Calculated properties

monoclinic HfO₂, O-site P (P_O), charge +2, spin 1/2, on the O site with 3 Hf at a mean 2.08 Å, about C1 symmetry, nucleus: Hf with 6 O at 2.04 to 2.20 Å and 1 P at 2.50 Å, 2.5 Å from the atom with the most spin by DFT-HSE06 (remark: this charge is never the stable one; the isotropic part lacks core polarization) => Hf-177 isotropic HFCC 9.24 MHz, ¹⁷⁷Hf anisotropic hyperfine parameter b (A∥ = a + 2b) 4.69 MHz